Computed values

The reaction [I]* + HfCl4 → Cl* + [I]HfCl3 at a full inhibitor layer of iodoethane (bound by EtI → C2H5* + I*; 1.7 per nm²) on OH-terminated amorphous HfO2 (6.7 OH nm⁻²) (simulation cell cross-section 1.19 nm²) was studied in optB88-vdW//r²SCAN+rVV10 (remark: not checked against measurements; one patch of a glass that a learned potential made), where its ΔE, separated reactants → separated products equals 1.25 eV. the reaction HCHO* → HCO* + H* on Ru(10-15) was studied in optB88-vdW//rev-vdW-DF2 (remark: not checked against measurements), where its surface reaction energy ΔE, each adsorbate in its own cell equals -0.37 eV. the decomposition of surface-bound Mo(OH) to surface-bound MoO and hydrogen adatom on Mo(321) was studied in rev-vdW-DF2 (remark: this method puts whole depositions too far uphill), where its surface reaction energy ΔE, each adsorbate in its own cell equals -1.18 eV. Within r²SCAN+rVV10//rev-vdW-DF2, the reaction AlH3(N(CH3)3)* → AlH3* + N(CH3)3* on Ir(111) (remark: this method puts whole depositions too far uphill; a bond is so stretched that an adsorbate may be little more than its pieces) is found to have a surface reaction energy ΔE, each adsorbate in its own cell of 0.28 eV. Within optB88-vdW//rev-vdW-DF2, the reaction Cu(P(CH3)3)(Cp)* → Cu(P(CH3)3)* + (Cp)* on Al-terminated θ-CuAl2(001) (remark: this method puts whole depositions too far uphill) is found to have a surface reaction energy ΔE, each adsorbate in its own cell of -0.81 eV. the reaction TiCpNCl2* → TiCpCl2* + N* on N/Ti-terminated TiN(100) was studied in optB88-vdW//rev-vdW-DF2 (remark: this method puts whole depositions too far uphill), where its surface reaction energy ΔE, each adsorbate in its own cell equals 1.63 eV. Within optB88-vdW//rev-vdW-DF2, the reaction Ru(dmbd)(CO)3* → Ru(CH3C(CH)C(CH2)CH3)(CO)3* + H* on Ru/Si-terminated CsCl-type RuSi(110) (dmbd: 2,3-dimethylbutadiene) (remark: this method puts whole depositions too far uphill) is found to have a surface reaction energy ΔE, each adsorbate in its own cell of -0.83 eV. The reaction O-H* + Ru(EtCp)2 → O-Ru(EtCp)* + EtCpH (Ru(EtCp)2 = bis(ethylcyclopentadienyl)ruthenium) at a full inhibitor layer of butanoic acid (bound by nPrCOOH + OH* → C4H7O2* + H2O; 3.4 per nm²), less one molecule per cell, on OH-terminated amorphous SiO2 (4.1 OH nm⁻²) (simulation cell cross-section 1.45 nm²) was studied in HSE06-D3(BJ)//r²SCAN+rVV10 (remark: not checked against measurements; one patch of a glass that a learned potential made; the separated products may be too high; the slab has a lower form), where its ΔE, separated reactants → separated products equals 1.68 eV. Within r²SCAN+rVV10//rev-vdW-DF2, the dissociation of adsorbed SiH3SiH into adsorbed SiH3 and SiH on the Si-terminated NiSi2(111) surface (remark: not checked against measurements) is found to have a surface reaction energy ΔE, each adsorbate in its own cell of -0.32 eV. Within HSE06-D3(BJ)//r²SCAN+rVV10, the reaction O-H* + HfCl4 → O-HfCl3* + HCl on a-Si2N2O surface with 1.7 NH2 nm⁻², 3.4 OH nm⁻² and 3.4 NH nm⁻² (simulation cell cross-section 1.18 nm²) (remark: not checked against measurements; its edge-sharing tetrahedra may be unusually reactive; one patch of a glass that a learned potential made; the adsorbed by-product has given its proton to another atom; the slab has a lower form) is found to have an E(adsorbed products) − E(separated reactants) of -1.27 eV and a desorption energy of the gaseous by-product of 0.73 eV. Within optB88-vdW//rev-vdW-DF2, the surface reaction SiClOC(CH3)(CHC(CH3)(O))(ads) → acac(ads) + SiCl(ads) on IrSi(011) with Si termination (lattice parameters b < a < c) (acac: acetylacetonate) (remark: not checked against measurements) is found to have a surface reaction energy ΔE, each adsorbate in its own cell of 0.95 eV. The reaction O-H* + Ru(EtCp)2 → O-Ru(EtCp)* + EtCpH (Ru(EtCp)2 = bis(ethylcyclopentadienyl)ruthenium) at a full inhibitor layer of acetic acid (bound by AcOH + OH* → C2H3O2* + H2O; 4.1 per nm²), less one molecule per cell, on OH-terminated amorphous TiO2 (4.1 OH nm⁻²) (simulation cell cross-section 1.46 nm²) was studied in HSE06-D3(BJ)//r²SCAN+rVV10 (remark: not checked against measurements; one patch of a glass that a learned potential made), where its E(adsorbed products) − E(separated reactants) equals -0.18 eV. the reaction Mo(CO)5* → Mo(CO)4* + CO* on Si-terminated hexagonal MoSi2(10-11) was studied in optB88-vdW//rev-vdW-DF2 (remark: this method puts whole depositions too far uphill; the surface itself rearranges), where its surface reaction energy ΔE, each adsorbate in its own cell equals -0.61 eV. The reaction [C2H3O2]* + Mo(C6H6)2 → [C2H3O2]Mo(C6H6)* + C6H6 at a full inhibitor layer of acetic acid (bound by AcOH → C2H3O2* + ½ H2; 7.4 per nm²), less one molecule per cell, on bare W(110) (1.48 nm² cell) was studied in rev-vdW-DF2//r²SCAN+rVV10 (remark: not checked against measurements; a structure isn't fully relaxed), where its ΔE, separated reactants → separated products equals 2.20 eV. The reaction H* + H* → H2(g) (recombinative desorption) at the two atoms of one dimer (Si-H and Si-H) on otherwise adsorbate-free Si(001) 2×1 surface with one Ga atom in the subsurface directly under the adsorption site (periodic surface cell, 2.36 nm²) was studied in HSE06-D3(BJ)//r²SCAN+rVV10 (remark: not checked against measurements), where its overall reaction energy, products separated equals 2.05 eV, its ΔE(ads. products), pre-desorption reaction energy equals 1.95 eV and its desorption energy of the gaseous product equals 0.09 eV. The reaction RuCp2 → C10H9Ru* + H* (by C-H scission, and then H2O leaves to the gas, taking the surface's OH with it; RuCp2 = bis(cyclopentadienyl)ruthenium) on wurtzite-structure (B4) CoO(0001) with 5.7 bridging OH per nm², standing in for the native oxide of cobalt (simulation cell cross-section 1.40 nm²) was studied in optB88-vdW//r²SCAN+rVV10 (remark: not checked against measurements; this method nearly closes the oxide's gap), where its E(adsorbed products) − E(separated reactants) equals -0.62 eV, its ΔE, separated reactants → separated products equals 0.28 eV and its desorption energy of the gaseous by-product equals 0.90 eV.